compound; space group; functional; energy of formation [eV/atom]
K3NaAg2SbBi; P1; DFT (PBEsol); -0.32
Pt2Ni3; I4/mmm; DFT (PBEsol); -0.05